Simulation summary

Ca₃Hf₂O₇ member of the Ruddlesden-Popper homologous series, stress σ = 0
functional: r²SCAN+rVV10
remark: not checked against measurements
energy relative to 2 perovskite CaHfO3 + 1 rock-salt CaO: 295.9 meV per formula unit